DFT results

r2SCAN+rVV10 predicts that Ba$_7$Ga$_4$Sb$_9$ (Pmmn) has a Fermi-level DOS including spin-orbit effects of 0.03 per eV per atom.

HSE06 predicts that NaLiMgSi (F$\bar{4}$3m) has a calculated band gap of 0.41 eV.

r2SCAN+rVV10 gives Na2ZrI6 (R-3) an electron density-of-states effective mass of 6.5 mₑ, a N$_c$ at 300 K of 4.1e+20 cm⁻³, an energy offset of the second conduction band from the first of 0.02 eV, a m$_h$* of 0.83 mₑ, a density-of-states mass m$_d$* for holes of 1.1 mₑ and a hole effective density of states (Nv) at 300 K of 2.7e+19 cm⁻³.

r2SCAN+U shifted to the HSE06 gap predicts that InAlCrF$_6$ (C2) has a n (λ = 589 nm, E nearly ⊥ ab) of 1.55, a n (λ = 589 nm, E at 9° to a) of 1.57 and a refractive index for 589 nm light polarised parallel to the b-axis of 1.57.